DFT-r2SCAN predicts that Ge1 Hf1 Ti2 (P4₂/n) has a shear modulus of 68 GPa and a Young's modulus of 173 GPa.
DFT-r2SCAN predicts that Ag1 Au1 Se1 (C2/m) has a shear modulus of 14 GPa and a Young's modulus of 37 GPa.
DFT-r2SCAN gives Pt1 Rh5 (Cmmm) a shear modulus of 148 GPa and a Young's modulus of 377 GPa.
r²SCAN+rVV10 predicts that Cu1 Yb1 (Pnma) has a shear modulus of 25 GPa and a Young's modulus of 66 GPa.